Computed values

When the reaction RhCl2* → RhCl* + Cl* on Rh(111) precovered with 9.9 O per nm² (1.01 nm² cell) is calculated with rev-vdW-DF2 (remark: this method missed its lab check on clean surfaces' barriers; the layer rearranges into a higher form than its reference, and a lower one may exist; the barrier may be too high, as the path starts above the reactants' lowest state; the search may have missed a lower arrangement of the layer; no saddle, and the path may rise further), the energy of the proposed path's top above the adsorbed reactant is 0.55 eV and the energy of the proposed path's top above the separately adsorbed products is 0.03 eV.
When the reaction Al(N(CH3)2)(C2H5)2* → Al(N(CH3)2)(C2H5)* + C2H5* on Al-terminated Al3Ta(110) is calculated with optB88-vdW//rev-vdW-DF2 (remark: the same calculation in rev-vdW-DF2 missed its lab check; no saddle was found on the path), the energy of the proposed path's top above the adsorbed reactant is 0.15 eV and the energy of the proposed path's top relative to the gas-phase reactant is -1.95 eV.
We ran optB88-vdW//rev-vdW-DF2 on MoO₂Cl₂* → MoO₂Cl* + Cl* on Mo(110) already carrying 3.6 × 10¹⁴ C₂H₅/cm² (periodic surface cell of 1.12 square nanometres) (remark: the same calculation in rev-vdW-DF2 missed its lab check on clean surfaces' barriers; it may split as it lands; no saddle, and the path may rise further) and found that its energy of the proposed path's top above the adsorbed reactant is 0.15 eV.
When the reaction Zn(C2H5)(hfac)* → Zn(hfac)* + C2H5* on Ru(0001) (hfac: hexafluoroacetylacetonate) is calculated with rev-vdW-DF2 (remark: this method missed its lab check; no saddle, as the path falls straight to the products), the energy of the proposed path's top above the adsorbed reactant is 0.21 eV and the energy of the proposed path's top relative to the gas-phase reactant is -2.74 eV.
When surface decomposition of MoOI₂* to MoOI* + I* on the Si termination of tetragonal-phase MoSi₂(112) is calculated with r2SCAN+rVV10//rev-vdW-DF2 (remark: the same calculation in rev-vdW-DF2 missed its lab check; the surface itself rearranges; no saddle, as the path falls straight to the products; the top lies below the separated reactants or products), the energy of the proposed path's top above the adsorbed reactant is -0.02 eV.
When splitting of Al(C₂H₅)₂Br* into Al(C₂H₅)Br* and C₂H₅* on Al-terminated γ-TiAl(110) is calculated with RPBE//rev-vdW-DF2 (remark: no saddle, as the path falls straight to the products), the energy of the proposed path's top above the adsorbed reactant is 0.00 eV and the energy of the proposed path's top relative to the gas-phase reactant is -0.46 eV.